DFT-PBEsol run on TiAgGa2 (space group I-4m2) finished: mean atomic volume = 16 Å3/atom